Computed values

The (W_Hf–Y_Hf) defect complex in monoclinic HfO2 (P21/c, #14) (charge 0, spin 1/2, about C1 symmetry, nucleus: O with 1 W at 1.93 Å and 2 Hf at 2.16 to 2.17 Å, 1.93 Å from the atom with the most spin) was studied in DD-PBE0 on HSE06 geometries, where its isotropic ¹⁷O hyperfine coupling a equals 3.51 MHz, its axial ¹⁷O hyperfine coupling b (A∥ = a + 2b) equals -5.51 MHz and its net spin on the atom (in its Voronoi cell) equals 0.029 electrons.